First-principles data

Compound & Symmetry & System & Theory & Ionization potential [eV] \\
\hline
CdZnSeTe & P3m1 & (11-20) surface, 4.3 Å film & HSE06@PBE & 6.3 \\